monoclinic NiCdF<sub>5</sub> in C2/c, no. 15 / HSE06 / magnetization M 0.00 μB/atom
tetragonal RuMg<sub>6</sub>Tb in P4mm, no. 99 / r2SCAN (remark: 4f moments left out) / magnetization M 0.00 μB/atom
trigonal Ni<sub>3</sub>Ba<sub>2</sub> in P-3m1, no. 164 / PBE / magnetization M 0.00 μB/atom
monoclinic ordered K<sub>0.5</sub>Na<sub>0.5</sub>CuO<sub>2</sub> in P2<sub>1</sub>/m, no. 11 / r²SCAN+rVV10 / magnetization M 0.00 μB/atom
cubic BeLiP in F-43m, no. 216 / r2SCAN / magnetization M 0.00 μB/atom
Cs2LiLuCl6 in Fm-3m / r²SCAN0 / magnetization M 0.00 μB/atom
LiLuTeSe in R3m / HSE06 / magnetization M 0.00 μB/atom
hexagonal CdKAs in P6<sub>3</sub>/mmc, no. 194 / r2SCAN / magnetization M 0.00 μB/atom
tetragonal B<sub>2</sub>O<sub>3</sub> (boric oxide) in P4<sub>1</sub>2<sub>1</sub>2, no. 92 / HSE06 / magnetization M 0.00 μB/atom
hexagonal AlMnZr in P6<sub>3</sub>/mmc, no. 194 / r2SCAN / magnetization M 0.00 μB/atom
cubic BiMgLi<sub>2</sub> in F-43m, no. 216 / r2SCAN / magnetization M 0.20 μB/atom
tetragonal CrFr<sub>3</sub>O<sub>4</sub>F in I4/mcm, no. 140 / r2SCAN / magnetization M 0.00 μB/atom
monoclinic Ca<sub>3</sub>WO<sub>6</sub> (tricalcium tungstate) in P2<sub>1</sub>/c, no. 14 / PBE / magnetization M 0.00 μB/atom
BaNb7O9 in P4/mmm / r2SCAN / magnetization M 0.00 μB/atom
KVI3 in #70 / r²SCAN+U+rVV10 / magnetization M 0.60 μB/atom
monoclinic SnTaCs<sub>3</sub>Sb<sub>4</sub> in P2<sub>1</sub>, no. 4 / r2SCAN / magnetization M 0.00 μB/atom
vacancy-ordered double perovskite caesium hafnium iodide / vdW-DF-cx / magnetization M 0.00 μB/atom
Mg7Bi4Te in R-3m / r²SCAN+rVV10 / magnetization M 0.00 μB/atom
hexagonal Bi<sub>3</sub>NaCs<sub>2</sub> in P6<sub>3</sub>/mmc, no. 194 / PBE / magnetization M 0.00 μB/atom
orthorhombic MoTiB<sub>2</sub> in Pmc2<sub>1</sub>, no. 26 / r2SCAN / magnetization M 0.00 μB/atom
tetragonal PdCs<sub>2</sub>I<sub>5</sub> in P4/mmm, no. 123 / r2SCAN / magnetization M 0.00 μB/atom
rhombohedral Ir<sub>4</sub>SnTe<sub>7</sub> in R3, no. 146 / optB86b-vdW / magnetization M 0.00 μB/atom
orthorhombic Ni<sub>2</sub>EuLaO<sub>6</sub> in Pmc2<sub>1</sub>, no. 26 / PBE / magnetization M 0.00 μB/atom
tetragonal CuHf<sub>5</sub>Te<sub>2</sub> in I4/mcm, no. 140 / r²SCAN+rVV10 / magnetization M 0.00 μB/atom